rev-vdW-DF2 predicts that CH3CNCH3/RuAl(100) (Al-terminated) has a sum of net atomic Bader charges over the adsorbate of -0.96 e, a work function change upon adsorption at one adsorbate per 1.07 nm² of -0.43 eV and a wavenumber of the stiffest harmonic adsorbate mode of 3018 cm-1.

rev-vdW-DF2 gives CH2C adsorbed on Rh(111) precovered with 6.0 CO per nm² (1.01 nm² cell) a sum of net atomic Bader charges over the adsorbate of -0.14 e, an adsorbate-induced work function change of -0.31 eV and a wavenumber of the stiffest harmonic adsorbate mode of 3092 cm-1.

r2SCAN+rVV10 gives GaCl3 adsorbed on the clean Ru(0001) surface (0.99 intact molecules per nm²) (remark: at best metastable, as a reacted form is lower in r2SCAN+rVV10) an adsorbate charge state from Bader charge analysis (net charge, electron gain negative) of -0.45 e and a work function shift upon adsorption of -0.11 eV.

r2SCAN+rVV10 gives HCOOH on an a-SiO2 slab with a surface density of 4.1 F per nm² (0.69 intact molecules per nm²) (remark: one small patch, and a learned potential made the glass; the surface is metastable, as it has a lower form) an adsorbate charge state from Bader charge analysis (net charge, electron gain negative) of -0.01 e and an adsorption-induced vacuum level shift of -0.05 eV.

rev-vdW-DF2 gives CH3CH2O adsorbed on Mo(110) a sum of net atomic Bader charges over the adsorbate of -0.62 e, a work function change upon adsorption at one adsorbate per 1.12 nm² of -0.60 eV and a wavenumber of the stiffest harmonic adsorbate mode of 3011 cm-1.

rev-vdW-DF2 gives CH3NCH* on Al/Co-terminated CoAl(110) a sum of net atomic Bader charges over the adsorbate of -1.00 e, a work function change upon adsorption at one adsorbate per 0.91 nm² of -0.66 eV and a wavenumber of the stiffest harmonic adsorbate mode of 3005 cm-1.

r2SCAN+rVV10 gives SiF4 adsorbed on W(110), with half a layer of O in threefold hollows (2×1) (coverage 0.88 per nm², intact) an adsorbate charge state from Bader charge analysis (net charge, electron gain negative) of -0.03 e and a work function shift upon adsorption of 0.08 eV.

r2SCAN+rVV10 gives SiH3(NMe2) adsorbed on bare β-Mo2N(001) (0.69 intact molecules per nm²) (remark: partly dissociated, with a bond stretched by over 18%; the surface is metastable, as it has a lower form; at best metastable, as a reacted form is lower in r2SCAN+rVV10) an adsorbate charge state from Bader charge analysis (net charge, electron gain negative) of -0.65 e and a work function shift upon adsorption of -0.23 eV.

rev-vdW-DF2 predicts that CHNC(CH3)NC adsorbed on the Ir(111) surface has a sum of net atomic Bader charges over the adsorbate of -0.58 e, a work function change upon adsorption at one adsorbate per 1.03 nm² of -0.89 eV and a wavenumber of the stiffest harmonic adsorbate mode of 3069 cm-1.

r2SCAN+rVV10 predicts that HCl adsorbed on the hydroxylated (0001) surface of α-Al2O3, with 15.3 bridging OH groups per nm² (0.73 intact molecules per nm²) (remark: at best metastable, as a reacted form is lower in r2SCAN+rVV10) has an adsorbate charge state from Bader charge analysis (net charge, electron gain negative) of -0.08 e and an adsorption-induced vacuum level shift of 0.70 eV.

r2SCAN+rVV10 gives TiBr4 adsorbed on Si(100)-(2×1) with one OH and one H per dimer, all OH on the same side of the row (0.85 intact molecules per nm²) an adsorbate charge state from Bader charge analysis (net charge, electron gain negative) of -0.05 e and an adsorption-induced vacuum level shift of 0.72 eV.

rev-vdW-DF2 gives AlCpCl adsorbed on Al-terminated Al3Ti(110) a sum of net atomic Bader charges over the adsorbate of -0.75 e, a work function change upon adsorption at one adsorbate per 1.4 nm² of -0.25 eV and a wavenumber of the stiffest harmonic adsorbate mode of 3131 cm-1.